Compound & Space group & System & Functional & Remark & Result \\
\hline
hexagonal Co$_{3}$GaGe$_{2}$ & P6/mmm & neutral oxygen interstitial, 36 atoms per supercell & r²SCAN & doubtful & electronic density of states near the Fermi level (within about 0.4 eV) 0.555 states/eV per atom; spin polarization near the Fermi level -14.93 %; net spin magnetisation per cell 2.933 μB; maximum site-projected spin moment 0.998 μB \\
monoclinic Hf$_{2}$PdNiSi$_{4}$ & Pm & antimony dopant on a silicon site (site 4 of 4), 1 of 16 replaced & HSE06 & - & electronic density of states near the Fermi level (within about 0.4 eV) 0.363 states/eV per atom \\
tetragonal Y$_{2}$ZrPd$_{9}$ & P4/mmm & platinum dopant on a palladium site (site 4 of 4), 1 of 18 replaced & r²SCAN & - & electronic density of states near the Fermi level (within about 0.4 eV) 0.359 states/eV per atom \\
tetragonal TiAlN$_{2}$ & I$\bar{4}$2d & - & LDA & - & electronic density of states near the Fermi level (within about 0.4 eV) 0.524 states/eV per atom \\
tetragonal Ti$_{5}$Te$_{4}$ & I4/m & - & revTPSS & - & electronic density of states near the Fermi level (within about 0.4 eV) 0.885 states/eV per atom \\
rhombohedral WSiC$_{2}$ & R3m & germanium dopant on a carbon site (site 3 of 8), 12.5% Ge substitution & SCAN & - & electronic density of states near the Fermi level (within about 0.4 eV) 0.413 states/eV per atom \\
TaNbCo3Cu & Amm2 & - & r²SCAN-L & - & electronic density of states near the Fermi level (within about 0.4 eV) 1.366 states/eV per atom \\
tetragonal USbS & P4/nmm & titanium dopant on a uranium site, 1 of 8 replaced & PBEsol+SOC & - & electronic density of states near the Fermi level (within about 0.4 eV) 1.594 states/eV per atom; net spin magnetisation per cell 13.24 μB; maximum site-projected spin moment 1.766 μB; largest single-atom μ$_{orb}$ (magnitude) 2.008 μB \\
tetragonal MoPd$_{2}$ & I4/mmm & indium dopant on a palladium site, 1 of 18 replaced & HSE06 & - & electronic density of states near the Fermi level (within about 0.4 eV) 0.568 states/eV per atom \\
tetragonal Mn$_{2}$FeSi & I4/mmm & aluminum dopant on a silicon site, 1 of 8 replaced & SOGGA & doubtful & electronic density of states near the Fermi level (within about 0.4 eV) 0.948 states/eV per atom; spin polarization near the Fermi level 74.64 %; net spin magnetisation per cell 15.07 μB; maximum site-projected spin moment 2.401 μB \\
orthorhombic La$_{2}$Pt$_{3}$HfGe$_{4}$ & C222 & silicon dopant on a germanium site (site 1 of 3), 1 of 12 replaced & r²SCAN & - & electronic density of states near the Fermi level (within about 0.4 eV) 0.346 states/eV per atom \\
V2PdAuS4 & P-3m1 & In substituting for V, 1 in 8 & r²SCAN & doubtful & electronic density of states near the Fermi level (within about 0.4 eV) 0.333 states/eV per atom; spin polarization near the Fermi level 11.19 %; net spin magnetisation per cell 2.057 μB; maximum site-projected spin moment 1.248 μB \\
hexagonal Nb$_{2}$WAlC$_{2}$ & P6$_{3}$mc & - & vdW-DF2 & - & electronic density of states near the Fermi level (within about 0.4 eV) 0.408 states/eV per atom \\
tetragonal TiAu$_{2}$ & I4/mmm & tin dopant on a titanium site, 20% Sn substitution & HSE06 & - & electronic density of states near the Fermi level (within about 0.4 eV) 0.237 states/eV per atom; spin polarization near the Fermi level 5.00 %; net spin magnetisation per cell 3.982 μB; maximum site-projected spin moment 0.922 μB \\
orthorhombic W$_{2}$MoReS$_{8}$ & Imm2 & neutral molybdenum antisite on the tungsten site, 24 atoms per supercell & rVV10 & - & electronic density of states near the Fermi level (within about 0.4 eV) 0.266 states/eV per atom \\
hexagonal Cu$_{6}$ZnGa & P$\bar{6}$m2 & silicon dopant on a gallium site, 1 of 6 replaced & HISS & - & electronic density of states near the Fermi level (within about 0.4 eV) 0.220 states/eV per atom \\
hexagonal TiIrGe & P$\bar{6}$2c & - & HSE06 & - & electronic density of states near the Fermi level (within about 0.4 eV) 0.235 states/eV per atom \\
hexagonal Au$_{2}$Bi$_{3}$ & P6$_{3}$/mmc & silver dopant on a gold site, 1 of 12 replaced & PBEsol & - & electronic density of states near the Fermi level (within about 0.4 eV) 0.387 states/eV per atom \\
hexagonal Ti$_{2}$GeN & P6$_{3}$/mmc & - & optB86b-vdW & - & electronic density of states near the Fermi level (within about 0.4 eV) 0.555 states/eV per atom \\
monoclinic PdFe$_{5}$Pt & Cm & - & SCAN+rVV10 & - & electronic density of states near the Fermi level (within about 0.4 eV) 0.621 states/eV per atom; spin polarization near the Fermi level -59.24 %; maximum site-projected spin moment 2.966 μB \\
tetragonal FeIr$_{6}$Pt & P4/mmm & - & r²SCAN+rVV10 & - & electronic density of states near the Fermi level (within about 0.4 eV) 1.025 states/eV per atom; spin polarization near the Fermi level 14.97 %; maximum site-projected spin moment 3.222 μB \\
orthorhombic tungsten diphosphide & Cmc2$_{1}$ & strontium dopant on a tungsten site, 1 of 12 replaced & HISS & - & electronic density of states near the Fermi level (within about 0.4 eV) 0.152 states/eV per atom \\
BaIrCu & C2/m & Ca substituting for Ba, 1 in 12 & HSE06 & - & electronic density of states near the Fermi level (within about 0.4 eV) 0.278 states/eV per atom \\
MgRh4Al3 & P4/mmm & neutral Mg vacancy, 32-atom cell & PBEsol & - & electronic density of states near the Fermi level (within about 0.4 eV) 0.272 states/eV per atom \\